Computed values

- LaCr2SiGeC (P4mm, No. 99): HSE density of states within about 0.2 eV of the Fermi energy 0.305 states/eV per atom, spin polarisation near the Fermi level 19.54 %, isotropic shear modulus μ (Hill approximation) 91.88 GPa, E_Hill 221.1 GPa, c11 248.0 GPa, c12 98.45 GPa